## MnCoNi2 (C2/m)
MEAM (force field) results
lowest zone-center optical phonon frequency (negative if imaginary): 158.8 cm⁻¹

## Au2AgGe (Amm2), lattice fixed to that of Au2AgSn
r2SCAN results
density of electronic states g(E) within roughly 0.2 eV on either side of the Fermi level: 0.340 states/eV per atom

## Cd3Hg2S2Te3 (Cm), (001) biaxial strain, ε = +3%
LDA results
volume: 29.6 Å³ per atom

## 2H-copper scandium oxide (P6_3/mmc)
PBEsol results
remark: without LO-TO splitting
ω_max(Γ): 740 cm⁻¹

## MoTaS2Te2, ultrathin sheet
PBEsol+SOC results
E_vac − E_F: 4.53 eV

## Zr2Se3S, ultrathin sheet
GFN1-xTB (tight binding) results
calculated E_g^dir: 0.740 eV

## Sc3InN4 (P-43m)
GW (G₀W₀@PBEsol) results
calculated E_g^dir: 2.938 eV

## Y2ScAlO6 (P-6m2)
PBEsol results
volume: 12.5 Å³ per atom

## SnGeSi10 (Cm), (001) biaxial strain, ε = -1.2%
PBEsol results
E_strain: 3.671 meV atom⁻¹
avg. in-plane stress (+ = tension): -2.284 GPa

## CdI2 (R-3m)
PET-OMat-S (machine-learned potential) results
remark: doubtful: it includes the strain energy of another functional's geometry
heat of formation: -0.70 eV atom⁻¹
experimental value: CdI2 (phase not stated): formation enthalpy -203 kJ/mol (298 K)

## Sr2TiNbO6 (P4/mmm), +1.5% biaxial strain in the (001) plane
PBE results
lattice parameter a: 4.067 angstrom
c-axis lattice parameter: 7.943 angstrom
mass per unit volume: 5.207 g/cm³
nearest-neighbor distance averaged over all atoms: 2.158 angstrom
shortest center-to-vertex distance in the Nb coordination polyhedron: 1.995 angstrom
first-shell Nb bond distance (max.): 2.033 angstrom

## CaCo2O4 (Pnma), under uniaxial strain of -1% in the [100] direction
PET-OMat-S (machine-learned potential) results
volume: 9.6 Å³ per atom

## CdSnO2 (P4/nmm)
PBE results
density of electronic states g(E) within roughly 0.2 eV on either side of the Fermi level: 0.179 states/eV per atom

## Al4P3As (Amm2)
rSCAN results
volume: 21.1 Å³ per atom

## MgCaCl4, ultrathin sheet
PBEsol results
nearest-neighbor distance averaged over all atoms: 2.560 angstrom
thickness d from the bottommost to the topmost atom: 2.929 angstrom
lattice parameter a: 3.817 angstrom
b-axis length: 13.31 angstrom
average Ca-site bond length (6 nearest neighbors): 2.706 angstrom

## Bi2GaInO6 (P-6m2)
SevenNet-0+D3(BJ) (machine-learned potential) results
remark: without LO-TO splitting
ω_max(Γ): 609 cm⁻¹

## MoTe2, sheet
LDA results
mean in-plane stiffness (2D Young's modulus): 89.44 N/m

## GaFeO3 (Pm-3m)
SevenNet-0 (machine-learned potential) results
volume: 11.1 Å³ per atom

## MoMn5Ir2 (Amm2), (010) biaxial strain, ε = -1.6%
PBEsol results
first-shell Mn bond distance (max.): 2.809 angstrom
out-of-plane strain normal to (010): 1.327 %

## Ag3AuIn4N4I4 (C2), +1.2% uniaxial strain along [010]
PBEsol results
E_strain: 0.516 meV atom⁻¹
uniaxial stress (tension positive): 0.552 GPa

## Ba3O2S (I4/mmm)
SevenNet-0 (machine-learned potential) results
volume: 26.5 Å³ per atom

## Cd3Mg3P4 (P-42m)
PBE results
remark: doubtful
hole conductivity effective mass (directional harmonic mean): 0.147 m₀

## InAl2P3 (P3m1)
PBEsol results
isotropic shear modulus μ (Hill approximation): 40.29 GPa
Young's modulus (Voigt–Reuss–Hill average): 103.4 GPa
elastic stiffness coefficient c11: 140.8 GPa
elastic stiffness coefficient c12: 52.81 GPa
elastic stiffness coefficient c13: 44.41 GPa

## La2AlAs3 (P-6m2)
r2SCAN results
density of electronic states g(E) within roughly 0.2 eV on either side of the Fermi level: 0.364 states/eV per atom